Simulation summary

crystal  symmetry  system  functional  remark  result
Ni$_2$AuZn  #123  -  DFT-HSE06  doubtful: the cell isn't fully relaxed  calculated band gap 0.00 eV
CeNi$_2$As$_2$  #129  -  DFT-r2SCAN  -  cell volume per atom 16.3 Å3/atom
MgCd$_3$S$_2$Te$_2$ (010) surface  #8  4.3 Å thick film  DFT-PBEsol  -  electron affinity (EA) 3.47 eV
Ru$_4$FeAl$_5$ (110) surface  #123  4.2 Å thick film  DFT-PBEsol  -  average distance from each atom to its closest neighbor 2.508 angstrom; film thickness (nucleus to nucleus) 2.307 angstrom; shortest interatomic distance d$_{min}$ 2.441 angstrom
TaMoN$_2$  #187  -  DFT-PBEsol  -  bulk elastic modulus 365 GPa
InAl$_3$B$_2$As$_6$  #1  substitutional Hg on the B site (Hg$_{\mathrm{B}}$) (site 1 of 2), on 1 of 4 sublattice sites  DFT-HSE06  doubtful: it includes the strain energy of another functional's geometry  substitutional energy -0.64 eV
YLu2Au5  Amm2  -  DFT-PBEsol  -  polycrystalline transverse sound velocity 1.663 km s⁻¹; θ$_D$ from the mean sound velocity 202.1 K
TaPt$_2$Si$_3$  -  (010) film, approximately 9 Å thick, indexed in the ordered unit cell, with V on the outermost Ta sites  DFT-HSE06  -  electron work function 4.22 eV
CaRuNiSi$_2$  #119  -  DFT-HSE06  -  calculated band gap 0.00 eV
SrW$_2$O$_6$ (010) surface  #12  17.6 Å thick film  PET-MAD-S 1.6 (machine-learned potential)  -  specific surface energy 1.02 J/m2
Ti$_6$Bi$_2$N (0001) surface  #164  14.4 Å thick film  HISS  -  calculated band gap 0.00 eV
W$_4$SSe$_6$Te  #156  substitutional I on the Te site (I$_{\mathrm{Te}}$), on 1 of 4 sublattice sites  r2SCAN+D3(BJ)  -  cell length a 3.306 angstrom; c-axis lattice parameter 26.26 angstrom; average distance from the impurity site to the 3 nearest atoms 2.761 angstrom; ΔV$_{atom}$/V$_{atom}$ -0.269 %
PdGa$_3$  #63  -  PET-MAD-S 1.6 (machine-learned potential)  -  formation energy per atom -0.33 eV/atom
Pb$_2$Sn$_2$SeTe$_3$ (100) surface  #12  7.3 Å thick film  WC  doubtful: it includes the strain energy of another functional's geometry  specific surface energy 0.60 J/m2
Al$_2$TeSe$_4$  #87  -  DFT-HSE06  -  cell volume per atom 26.9 Å3/atom
BaLaTe$_2$  #123  neutral La-site vacancy (V$_{\mathrm{La}}$), 32-atom supercell, elemental reference states  DFT-PBEsol  -  formation energy 1.88 eV
Hf$_4$MnRh$_3$ (110) surface  #123  11.4 Å thick film  DFT-PBEsol  -  electron work function 4.25 eV
Y$_7$TaIr$_6$Au$_2$  #44  far configuration  DFT-PBEsol  -  density of states within about 0.4 eV of the Fermi energy 0.607 states/eV per atom; defect pairing energy (negative when pairing is favourable) -0.381 eV
Zn$_3$SeTe$_2$ (10$\bar{1}$0) surface  #186  10.9 Å thick film  DFT (LDA)  doubtful: it includes the strain energy of another functional's geometry  specific surface energy 0.40 J/m2
SrPdNiZn  #160  neutral antisite Zn on the Pd sublattice (Zn$_{\mathrm{Pd}}$), 32-atom supercell, elemental reference states  PET-OMat-S (machine-learned potential)  -  formation energy 0.42 eV
ScAuSnS4  Imma  -  DFT-HSE06  -  calculated band gap 0.72 eV
AgCuIn2Te4  I-42m  -  DFT (LDA)  doubtful: it includes the strain energy of another functional's geometry  formation energy per atom -0.13 eV/atom
Ag$_5$In$_4$  #2  neutral antisite Ag on the In sublattice (Ag$_{\mathrm{In}}$) (next to 9 Ag and 3 In), indium-rich, 36 atoms/cell  SOGGA  doubtful: it includes the strain energy of another functional's geometry  formation energy 0.17 eV
Sn$_7$Si$_5$  #6  neutral Si-site vacancy (V$_{\mathrm{Si}}$) (site 4 of 5), silicon-rich, 24 atoms/cell  DFT-PBEsol  doubtful  formation energy 1.28 eV